{"formula": "InTeS2", "sg": "R-3m", "case": "(11-20) surface, 7.5 Å film", "xc": "r2SCAN+D3(BJ)-ATM", "remark": "doubtful: the k-mesh, or the interpolation on it, may be too coarse", "density of states within about 0.2 eV of the Fermi level [states/eV per atom]": 0.262}
{"formula": "tetragonal GaMg₄Sn(101) slab", "sg": "P4/mmm, No. 123", "case": "11.4 Å thick layer", "xc": "HISS", "remark": "doubtful", "density of states within about 0.2 eV of the Fermi level [states/eV per atom]": 0.417}
{"formula": "monoclinic CuGe₂Hf₂(001) slab", "sg": "C2/m, No. 12", "case": "8.6 Å thick layer", "xc": "PBEsol", "density of states within about 0.2 eV of the Fermi level [states/eV per atom]": 0.810}
{"formula": "rhombohedral Pd₃Te₂(0001) slab", "sg": "R32, No. 155", "case": "10.6 Å thick layer", "xc": "r2SCAN+rVV10", "density of states within about 0.2 eV of the Fermi level [states/eV per atom]": 0.673}
{"formula": "In6Sn7", "sg": "R-3m", "case": "(0001) surface, 10.1 Å film", "xc": "PBEsol", "density of states within about 0.2 eV of the Fermi level [states/eV per atom]": 0.537}
{"formula": "BaIn₃Sr₂", "case": "(101)-cut slab, thickness ≈ 8 Å, indexed as {310} in the underlying cubic cell, Tl substituted for the outermost In", "xc": "r²SCAN", "density of states within about 0.2 eV of the Fermi level [states/eV per atom]": 0.637}
{"formula": "monoclinic AgF₄Pd", "sg": "C2/m, No. 12", "xc": "PBEsol", "density of states within about 0.2 eV of the Fermi level [states/eV per atom]": 0.442, "shear modulus (Hill average) [GPa]": 12.74, "Young's modulus (Hill average) [GPa]": 35.98, "Poisson's ratio (Hill average)": 0.412, "longitudinal speed of sound in a polycrystal [km/s]": 3.917, "transverse speed of sound in a polycrystal [km/s]": 1.513}
{"formula": "tetragonal Bi₂Ga₂Sn(101) slab", "sg": "I4/mmm, No. 139", "case": "3.7 Å thick layer", "xc": "r²SCAN", "remark": "doubtful", "density of states within about 0.2 eV of the Fermi level [states/eV per atom]": 0.630}
{"formula": "tetragonal Ni₅Se₂Si", "sg": "I4/mmm, No. 139", "xc": "HSE06+D3(BJ)", "density of states within about 0.2 eV of the Fermi level [states/eV per atom]": 0.384}
{"formula": "orthorhombic AlInSi₂Sr₃(100) slab", "sg": "Imm2, No. 44", "case": "8.5 Å thick layer", "xc": "r²SCAN", "density of states within about 0.2 eV of the Fermi level [states/eV per atom]": 0.447}
{"formula": "monoclinic Mn₂S₄Ti(010) slab", "sg": "C2/m, No. 12", "case": "6.6 Å thick layer", "xc": "PBEsol", "density of states within about 0.2 eV of the Fermi level [states/eV per atom]": 0.606, "spin polarisation near the Fermi level [%]": -26.03, "largest spin moment on one atom [μB]": 3.154}
{"formula": "rhombohedral P₂SbSn₄", "sg": "R-3m, No. 166", "xc": "HSE06", "remark": "doubtful", "density of states within about 0.2 eV of the Fermi level [states/eV per atom]": 0.293}
{"formula": "FeCoNi3", "sg": "Cmcm", "case": "(001) surface, 5.2 Å film", "xc": "PBEsol", "density of states within about 0.2 eV of the Fermi level [states/eV per atom]": 1.170, "spin polarisation near the Fermi level [%]": -70.32, "largest spin moment on one atom [μB]": 3.047}
{"formula": "Sc4SiSe3", "sg": "I4/mmm", "case": "(100) surface, 8.1 Å film", "xc": "r²SCAN", "remark": "doubtful", "density of states within about 0.2 eV of the Fermi level [states/eV per atom]": 0.382}
{"formula": "V3Mo", "sg": "Cmcm", "case": "(010) surface, 12.6 Å film", "xc": "r2SCAN+SOC", "density of states within about 0.2 eV of the Fermi level [states/eV per atom]": 1.351}
{"formula": "hexagonal Co₂Hf₃Zn₃", "sg": "P-62m, No. 189", "xc": "vdW-DF3-opt1", "density of states within about 0.2 eV of the Fermi level [states/eV per atom]": 0.670}
{"formula": "tetragonal Al₃Sc₅", "sg": "P4/mmm, No. 123", "xc": "v2-sregTM", "density of states within about 0.2 eV of the Fermi level [states/eV per atom]": 0.866}
{"formula": "tetragonal Pt₂PuSi₂(100) slab", "sg": "P4/nmm, No. 129", "case": "4.2 Å thick layer", "xc": "SOGGA", "remark": "not the ground state", "density of states within about 0.2 eV of the Fermi level [states/eV per atom]": 2.425, "spin polarisation near the Fermi level [%]": 70.73, "largest spin moment on one atom [μB]": 5.243}
{"formula": "tetragonal AgAl₂Ti", "sg": "P4mm, No. 99", "xc": "LDA", "density of states within about 0.2 eV of the Fermi level [states/eV per atom]": 0.526, "mean Fermi velocity [10⁵ m/s]": 3.885}
{"formula": "tetragonal CaGaIr₂Si(100) slab", "sg": "P4/nmm, No. 129", "case": "6.2 Å thick layer", "xc": "LDA", "density of states within about 0.2 eV of the Fermi level [states/eV per atom]": 0.418}
{"formula": "hexagonal GaOSc₃", "sg": "P6₃/mmc, No. 194", "xc": "r2SCAN+rVV10", "density of states within about 0.2 eV of the Fermi level [states/eV per atom]": 0.991}
{"formula": "tetragonal Pt₃Rh₂(110) slab", "sg": "I4/mmm, No. 139", "case": "5.8 Å thick layer", "xc": "HSE06", "density of states within about 0.2 eV of the Fermi level [states/eV per atom]": 1.002}
{"formula": "tetragonal Be₄B (tetraberyllium boride)", "sg": "P4/nmm, No. 129", "case": "(100) slab, 10.0 Å thick layer", "xc": "rev-vdW-DF2", "density of states within about 0.2 eV of the Fermi level [states/eV per atom]": 0.119}
{"formula": "HfNbSn2S8", "sg": "Pm", "case": "sheet, 1 layer", "xc": "rVV10", "density of states within about 0.2 eV of the Fermi level [states/eV per atom]": 0.343}
{"formula": "CHfSiZr", "case": "(110)-cut slab, roughly 12 angstroms thick, using the ordered phase's crystallographic axes, outermost silicon atoms replaced by aluminum", "xc": "HSE06", "density of states within about 0.2 eV of the Fermi level [states/eV per atom]": 0.379}
{"formula": "Sc5ZrRh4", "sg": "P4/mmm", "xc": "HSE06", "density of states within about 0.2 eV of the Fermi level [states/eV per atom]": 0.446}
{"formula": "tetragonal Al₂Pd₅Y", "sg": "I4/mmm, No. 139", "xc": "PBEsol", "density of states within about 0.2 eV of the Fermi level [states/eV per atom]": 0.262}
{"formula": "rhombohedral AuBiMg₂Pd₄(11-20) slab", "sg": "R-3m, No. 166", "case": "9.1 Å thick layer", "xc": "HSE06", "density of states within about 0.2 eV of the Fermi level [states/eV per atom]": 0.305}
{"formula": "TiNi3Zn2", "sg": "P4/mmm", "xc": "GAM", "density of states within about 0.2 eV of the Fermi level [states/eV per atom]": 0.717}
{"formula": "orthorhombic CoSn₄(010) slab", "sg": "Ccce, No. 68", "case": "5.7 Å thick layer", "xc": "vdW-DF3-opt1", "remark": "doubtful", "density of states within about 0.2 eV of the Fermi level [states/eV per atom]": 0.635}
{"formula": "tetragonal Ir₂Ti₃W", "sg": "P4/mmm, No. 123", "xc": "HSE06", "density of states within about 0.2 eV of the Fermi level [states/eV per atom]": 0.492}
{"formula": "hexagonal CuGeTi", "sg": "P6₃mc, No. 186", "xc": "PBEsol", "density of states within about 0.2 eV of the Fermi level [states/eV per atom]": 0.462, "shear modulus (Hill average) [GPa]": 82.28, "Young's modulus (Hill average) [GPa]": 207.7, "elastic constant C11 [GPa]": 280.9, "elastic constant C12 [GPa]": 110.4, "elastic constant C13 [GPa]": 89.64}